r2SCAN+rVV10 run on rhombohedral Ba2PdGe (R3m) finished: formation energy per atom = -0.65 eV per atom
r2SCAN meta-GGA run on orthorhombic Hf2ZrMn (Cmcm) finished: formation energy per atom = 0.01 eV per atom
r2SCAN meta-GGA run on orthorhombic Ba2AuGe (Cmcm) finished: formation energy per atom = -0.70 eV per atom
r2SCAN meta-GGA run on ErCd (Pm-3m) finished: formation energy per atom = -0.38 eV per atom
r2SCAN+rVV10 run on tetragonal Ga2SbSe4 (P4/nnc) finished: formation energy per atom = -0.57 eV per atom
r2SCAN+rVV10 run on monoclinic Tl3UPu2Te6 (C2/m) finished: formation energy per atom = -0.98 eV per atom
r2SCAN meta-GGA run on orthorhombic LiCe2PuS5 (Cmc21) finished: formation energy per atom = -2.15 eV per atom
r2SCAN meta-GGA run on monoclinic Sc6CS2 (P21/c) finished: formation energy per atom = -1.10 eV per atom
r2SCAN meta-GGA run on orthorhombic SrCa5Au6 (Cmmm) finished: formation energy per atom = -0.80 eV per atom
r2SCAN meta-GGA run on rhombohedral CuAu6In3 (R-3) finished: formation energy per atom = -0.15 eV per atom
r2SCAN+U run on monoclinic Na2BaCuV2O8 (C2/c) finished: formation energy per atom = -2.37 eV per atom
r2SCAN+rVV10 run on PbGaIBr4 (C2/m) finished: formation energy per atom = -0.85 eV per atom